DFT results

Compound	Symmetry	Case	Functional	Remark	Result
TiNbSi4	Amm2	-	GGA-PBEsol	doubtful: it includes the strain energy of another functional's geometry	heat of formation -0.58 eV per atom
tetragonal LuCo₄Ge₂	P4₂/mnm	-	GGA-PBE	-	magnetic moment per atom 0.06 μB per atom
monoclinic KH₂PO₃S	Cm	+2% biaxial strain in the (100) plane	rSCAN	-	CBM effective mass 0.46 m_0
tetragonal monostrontium ruthenate	I4/mcm	-2.4% biaxial strain in the (001) plane	GGA-PBE	doubtful	D(E) averaged from about 0.2 eV below to about 0.2 eV above EF 0.470 states/eV per atom; DOS spin polarization near EF -21.84 %; total energy per atom referenced to zero strain 13.91 meV/atom
orthorhombic Pb₃CdSeTe₃	Amm2	+1.2% shear strain between [010] and [100]	GGA-PBEsol	-	reciprocal of the direction-averaged inverse hole effective mass 0.092 m_0; total energy per atom referenced to zero strain 0.193 meV/atom; τ_shear 0.158 GPa
trigonal ordered ZnS₀.₅Se₀.₅	P3m1	+1% biaxial strain in the (0001) plane	PBE+U	-	CBM effective mass 0.15 m_0
arsenious oxide	-	2D sheet	GGA-PBEsol	-	electron affinity 2.31 eV
monoclinic Hf₂N₂O	C2/c	-3% biaxial strain in the (001) plane	r²SCAN	doubtful	reciprocal of the direction-averaged inverse hole effective mass 0.730 m_0; total energy per atom referenced to zero strain 37.53 meV/atom
WO2	P42/mnm	on the lattice of GeO2	r²SCAN	-	calculated band gap Eg 0.00 eV
orthorhombic W₂MoO₉	Cmmm	+3.38% shear strain between [001] and [100]	PET-MAD-S 1.6 (machine-learned potential)	-	total energy per atom referenced to zero strain 3.188 meV/atom; τ_shear 1.990 GPa
orthorhombic Hg₃SSeTe	Imm2	-	Stillinger-Weber (force field)	without LO-TO splitting	highest phonon wavenumber at q = 0 (without LO–TO splitting) 333 1/cm
tetragonal Fe₃Pd₄Pt	I4/mmm	-	RPBE	-	D(E) averaged from about 0.2 eV below to about 0.2 eV above EF 0.672 states/eV per atom; DOS spin polarization near EF -61.08 %; largest local magnetic moment (spin contribution) 3.130 Bohr magnetons